Computed values

Formula & Symmetry & Functional & Result \\
\hline
Na2PbNiF6 & C2/m & r2SCAN+U & shortest Ni–F distance 1.99 Å; shortest Na–F distance 2.27 Å; shortest Pb–F distance 2.41 Å \\
C14H20N2NiO8S2 & P-1 & r2SCAN+rVV10 & shortest H–O distance 0.98 Å; shortest H–C distance 1.08 Å; shortest C–O distance 1.26 Å; shortest N–C distance 1.34 Å; NN C–C separation 1.38 Å; shortest C–S distance 1.74 Å \\
Ti2MoZn & Fm-3m & DFT-r2SCAN & shortest Ti–Mo distance 2.72 Å; shortest Ti–Zn distance 2.72 Å \\
Nb2Ga3Al4 & C2/m & DFT-r2SCAN & NN Ga–Ga separation 2.64 Å; shortest Nb–Ga distance 2.67 Å; NN Al–Al separation 2.70 Å \\
HfTaMn4 & P-6m2 & DFT-r2SCAN & NN Mn–Mn separation 2.45 Å; NN Ta–Ta separation 2.84 Å; shortest Hf–Mn distance 2.92 Å \\
Cr2CoP3 & Pm & DFT-r2SCAN & shortest Co–P distance 2.23 Å; shortest Cr–P distance 2.29 Å \\
SrVF7 & P21/m & DFT-r2SCAN & shortest V–F distance 1.78 Å; shortest Sr–F distance 2.48 Å \\
Na2TlAsBr6 & R3 & r2SCAN+rVV10 & shortest As–Br distance 2.64 Å; shortest Na–Br distance 2.89 Å; shortest Tl–Br distance 3.17 Å \\
YbNb3O6 & P6322 & DFT-r2SCAN & shortest Nb–O distance 2.10 Å; shortest Yb–O distance 2.30 Å \\
V2CrIrN & P4/mmm & DFT-r2SCAN & shortest Cr–N distance 1.93 Å; shortest V–N distance 1.95 Å; shortest V–Ir distance 2.75 Å \\
Sr2Ca3Zn4 & P21/c & DFT-r2SCAN & NN Zn–Zn separation 2.55 Å; shortest Ca–Zn distance 3.11 Å; shortest Sr–Zn distance 3.34 Å \\
FeIrO4 & I41md & r2SCAN+U & shortest Ir–O distance 1.93 Å; shortest Fe–O distance 1.95 Å \\
Zr2FePdSb2 & I-42d & DFT-r2SCAN & shortest Fe–Sb distance 2.64 Å; shortest Zr–Fe distance 2.65 Å; shortest Zr–Pd distance 2.74 Å \\
LaSiAs3 & Pna21 & DFT-r2SCAN & shortest Si–As distance 2.31 Å; NN As–As separation 2.50 Å; shortest La–As distance 3.08 Å \\
RaSr3I8 & R-3m & r2SCAN+rVV10 & shortest Sr–I distance 3.28 Å; shortest Ra–I distance 3.50 Å \\
PdPtSb2 & P-3m1 & DFT-r2SCAN & shortest Pt–Sb distance 2.74 Å; shortest Pd–Sb distance 2.79 Å \\
Na2CaTeS4 & Imma & DFT-r2SCAN & shortest Te–S distance 2.66 Å; shortest Ca–S distance 2.81 Å; shortest Na–S distance 2.83 Å \\
BaSrYNbO6 & P-1 & DFT-r2SCAN & shortest Nb–O distance 1.99 Å; shortest Y–O distance 2.23 Å; shortest Sr–O distance 2.58 Å; shortest Ba–O distance 2.74 Å \\
NiPd2Sb2 & Ibam & DFT-r2SCAN & shortest Ni–Sb distance 2.52 Å; shortest Pd–Sb distance 2.68 Å \\
ZnNiVO4 & Imma & r2SCAN+U & shortest V–O distance 1.87 Å; shortest Zn–O distance 1.96 Å; shortest Ni–O distance 2.05 Å \\
Mg2Ge (magnesium germanide) & P4/nmm & DFT-r2SCAN & shortest Mg–Ge distance 2.68 Å \\
Mg3Au5 & P4/mmm & DFT-r2SCAN & shortest Mg–Au distance 2.77 Å \\
PtCu4 & I4/m & DFT-r2SCAN & NN Cu–Cu separation 2.52 Å; shortest Pt–Cu distance 2.59 Å \\
Ba2RhAuGe & P4/nmm & DFT-r2SCAN & shortest Rh–Ge distance 2.50 Å; shortest Ba–Au distance 3.14 Å \\